Computed values

With DFT-LDA, we obtain for TaNbCN (space group P63mc) a formation energy per atom of -1.19 eV/atom.
Calculations on Ag₃AuTeSe (space group R3, No. 146) (+0.8% biaxial strain parallel to (0001)) with r²SCAN (remark: without LO-TO splitting) yield an ω_max(Γ) of 199 cm⁻¹.
Calculations on ZrMoSe3Te (space group P3m1) (+3% shear strain between [1-100] and [0001]) with PBEsol+DMFT yield a long-time d-shell moment in the paramagnet (maximum over sites) of 0.069 μ_B, a maximum short-time (τ = 0) d-shell moment of 1.802 μ_B and a ratio of the quasiparticle effective mass to the band mass of 1.024.
Calculations on MgAs2P2 (space group P21/c) with r²SCAN yield a harmonic mean of the directional hole effective masses of 0.305 m0, a maximum phonon frequency at Γ (simulation cell) of 424.8 cm⁻¹ and an E_mix (ref. MgP₄ and MgAs₄, both P21/c) of 33.02 meV atom⁻¹.
With HSE, we obtain for Y₃AuCu₂ (space group P4/mmm, No. 123) an elastic stiffness constant C33 of 117.4 GPa, an elastic stiffness constant C44 of 34.34 GPa, a Poisson's ratio (Hill) of 0.320, a polycrystalline longitudinal sound velocity of 3.899 km s⁻¹, an aggregate shear-wave velocity VS of 2.005 km s⁻¹ and a θD from elastic constants of 238.6 K.
Calculations on Ni2InAuSn2 (space group P-4m2) with r²SCAN yield a frequency of the lowest Γ-point optical mode (negative values denote imaginary frequencies) of 72.72 cm⁻¹.
With PET-OMat-S (machine-learned potential), we obtain for Ga2Al2AsBi3 (space group P3m1) (on the lattice of Ga2Al2AsSb3) (remark: without LO-TO splitting) an ω_max(Γ) of 321 cm⁻¹.
Calculations on CdSiN₂ (space group I4̄2d, No. 122) with ωB97X yield a calculated Eg of 8.02 eV.
With r2SCAN+SOC, we obtain for YPd₂AlGa₂ (space group P3̄m1, No. 164) a density of states N(E) averaged over approximately EF ± 0.2 eV of 0.456 states/eV per atom.
With AM05, we obtain for MoPt₂Zn (space group P4/mmm, No. 123) an atomic volume of 14.4 Å3/atom.
With HSE, we obtain for Ba₂CaGeTe₄ (space group P2/m, No. 10) (with the lattice vectors of Ba₂CaSnTe₄) a calculated minimum direct band gap of 2.410 eV.
Calculations on In₃P₂As (space group P3m1, No. 156) with PET-OMAD-S (machine-learned potential) yield a formation energy per atom of -0.20 eV/atom.